First-principles data

* HfSnS2Se2, neutral Hf vacancy in a sheet, 36-atom cell: r2SCAN meta-GGA (remark: doubtful) electronic density of states near the Fermi level (within about 0.4 eV) 0.097 states/eV per atom
* SnGe (P21/m), neutral Sn interstitial, 24-atom cell: r2SCAN meta-GGA electronic density of states near the Fermi level (within about 0.4 eV) 0.208 states/eV per atom